r²SCAN ΔSCF on r²SCAN+rVV10 geometries gives a surface Ti atom (bonded to 5 O, and to O of the adsorbate; 0.7 Å below the adsorbate-free surface's top heavy atom) beside intact adsorbed acetone on clean anatase-TiO$_{2}$(101) slab (surface concentration Γ = 0.86 nm⁻²) (remark: its calibration, in a metal, may not carry over; less sure for a transition metal in a compound) a core-level Ti 2p3/2 binding energy (from the vacuum level of the adsorbate-free surface, calibrated to one measured line) of 463.47 eV.